Calculated properties

Cu(100) with one in four surface atoms substituted by Ag
functional: r²SCAN+rVV10
remark: the added element's arrangement is assumed
work function: 4.5 eV

an isolated pair of neutral Mg and I atoms, lowest electronic state found, relative to the separate atoms
functional: scalar-relativistic ωB97M-V
remark: not checked against measurements
pair interaction energy at an interatomic distance of 0.5 Å: 1215.9 eV
pair interaction energy at an interatomic distance of 0.6 Å: 718.3 eV
pair interaction energy at an interatomic distance of 0.7 Å: 447.4 eV
pair interaction energy at an interatomic distance of 0.8 Å: 277.0 eV
pair interaction energy at an interatomic distance of 0.9 Å: 173.8 eV
pair interaction energy at an interatomic distance of 1 Å: 112.6 eV

Al(C2H5)I2* → AlI2* + C2H5* on Al-terminated θ-CuAl2(001)
functional: RPBE//rev-vdW-DF2
remark: this method puts whole depositions too far uphill
ΔEr (each adsorbed species calculated separately): 0.13 eV

one Sn atom on free-standing monolayer 1H-WS2 with two neighbouring empty S columns, where it lands
functional: r²SCAN+rVV10
remark: this method missed its lab check
normal distance to the central plane of the 2D layer: 2.39 Å